compound, space group, system, theory, DOS near E_F (about ±0.4 eV) [states/eV per atom]
Au4Y2Zn5, #69, "neutral antisite Au on the Zn sublattice (site 3 of 3), 33-atom simulation cell", vdW-DF3-opt1, 0.384
AlC2Ta3, #194, "Al-site Hg, 12.5% Hg doping", HSE06, 0.196
ordered Mg0.5Zn0.5Sc, #99, -, LDA, 1.004
Sr2Ta5O9, P4/mmm, "neutral Ar interstitial, 32-atom cell", r2SCAN, 0.151
Pt4Sr3Zn4, #217, "Sr-site Ba, 8.33% Ba doping", r²SCAN+SOC, 0.345
Si8Ti5W3, #25, "neutral Si vacancy (site 3 of 4), 32-atom simulation cell", r2SCAN, 0.571
C5FTi6, #12, "neutral C vacancy (site 3 of 3), 36-atom simulation cell", HISS, 0.238
Ba3LaO9Ta2, #164, -, optB86b-vdW, 0.216